Computed values

Crystal & Space group & System & Method & Result \\
\hline
Yb2InGe2 & P4/mbm & - & r²SCAN & magnetic moment 0.00 μB/atom \\
CsLiMgAs & P-3m1 & - & r²SCAN & density 3.09 g/cm³; energy above competing phases 156 meV/atom; states at Fermi level 0.22 per eV per atom \\
BeP2O6 & C2/m & - & r²SCAN, of the electrons alone, at long wavelengths & birefringence 0.031; refractive index 1.424 \\
KLaGeS4 & P2_1 & - & r²SCAN & formation energy -1.52 eV/atom \\
BaTl4 & C2/m & - & r²SCAN & formation energy -0.32 eV/atom \\
AcPt2 & P6/mmm & wavelength: 633, thickness: 10 & PBE & chroma C* 3; share of sunlight that a flat surface absorbs 50 %; share of daylight that a film 10 nm thick passes 18 %; width of the hyperbolic range of photon energy 0.00 eV \\
CsSCN & Pnma & - & r²SCAN+rVV10 & change of the mean refractive index with pressure 38.82 10⁻³ per GPa; largest stress-optic coefficient 71.69 per TPa; largest acousto-optic figure of merit for longitudinal sound 73.8 10⁻¹⁵ s³/kg; largest Brillouin figure n⁷p²/ρv 844.6 10⁻⁹ m² s/kg \\
Li2PbSiO4 & Pmn21 & - & HSE06 & theoretical least direct gap 4.60 eV \\